Calculations on Cd3AsI3 [Pm] with r²SCAN+rVV10 yield a cell volume per atom of 36.6 A^3/atom.